Computed values

amorphous InGaZnO4 cooled from the melt at 270 K/ps, O atom (bonded to 3 In and 1 Zn at 1.95 to 2.24 Å), quenched, defect-free, sample ID 3; r2SCAN with semicore states (remark: such values missed their lab check; a learned potential made the glass); quadrupole coupling C_Q of ¹⁷O: 1.74 MHz
amorphous In-Ga oxide (In:Ga = 1:5), O atom (bonded to 3 Ga; 3.43 Å from the defect) at an O vacancy (charge +2; the missing O was bonded to 3 Ga; nearest metals Ga at 2.1 Å, Ga at 2.6 Å, Ga at 2.7 Å, Ga at 3.1 Å and Ga at 3.4 Å); HSE06 on r2SCAN geometries (remark: such values missed their lab check; a learned potential made the glass; includes a lasting rearrangement of the glass; the sign means little, as η is near 1); quadrupole coupling C_Q of ¹⁷O: -3.90 MHz
amorphous In-Ga-Zn-O (In:Ga:Zn = 2:1:1), O atom (bonded to 3 In and 1 Zn; 2.75 Å from the defect) at interstitial H (charge -1; as H on metal; nearest metals Zn at 1.6 Å, Ga at 1.8 Å, In at 3.0 Å, In at 3.2 Å and Zn at 3.3 Å); DFT-r2SCAN (remark: such values missed their lab check; a learned potential made the glass; usually not the lowest form at this charge); quadrupole coupling C_Q of ¹⁷O: 3.79 MHz; field-gradient asymmetry η: 0.06